First-principles data

| compound | symmetry | system | functional | remark | result |
|---|---|---|---|---|---|
| calcium bismuth zirconium oxide CaBi₂ZrO₆ | R3, #146 | 1.5 GPa | r²SCAN0 | - | calculated VBM–CBM gap 5.3 eV |
| MgZn3Se3Te | Amm2 | -1.5% biaxial strain in the (001) plane | DFT (PBEsol) | without LO-TO splitting | top zone-centre optical mode 293 cm-1 |
| Sc2InYN4 | Cmmm | - | DFT (PBEsol) | without LO-TO splitting | top zone-centre optical mode 623 cm-1 |
| Au-Cu-Al compound AuCuAl | Ama2, #40 | - | hybrid DFT (HSE06) | - | formation energy per atom -0.3 eV per atom |
| Ca-Mg-Pd-Zn compound CaMgPd₂Zn | I4̄m2, #119 | - | hybrid DFT (HSE06) | doubtful: it includes the strain energy of another functional's geometry | formation energy per atom -0.7 eV per atom |
| Ca-La-Mg compound CaLa₂Mg | P4mm, #99 | - | WC | - | density of states N(E) averaged over approximately E_F ± 0.2 eV 1.251 states/eV per atom; average Fermi velocity 2.722 10⁵ m/s |
| Ag₂HgSiTeSe₃ | Pmn2₁, #31 | - | DFT (PBEsol) | - | mass per unit volume 6.400 g/cm3; mean NN distance 2.448 Å; length of lattice vector a 8.177 Å; b lattice parameter 7.248 Å; unit cell dimension c 7.082 Å; mean interatomic distance between tellurium and its 4 nearest neighbouring atoms 2.691 Å |
| CaTe | P63/mmc | at 1.5 GPa | DFT (r2SCAN) | - | low-frequency dielectric constant 11 |
| TaMo₂SiC₄ | P3m1, #156 | - | hybrid DFT (HSE06) | - | V/N 12 Å^3/atom |
| Ti₃Te₂Se | R32, #155 | - | PBEsol+DMFT | - | largest lasting magnetic moment of any d shell in the paramagnetic regime 0.111 μ_B; maximum short-time (τ = 0) d-shell moment 1.677 μ_B; quasiparticle mass enhancement 1.262 |
| GaSbSe₄ | P4̄2c, #112 | - | DFT (r2SCAN) | - | CBM effective mass 1.30 m_e |
| MoSeTe | R3m | - | rev-vdW-DF2 | without LO-TO splitting | top zone-centre optical mode 313 cm-1 |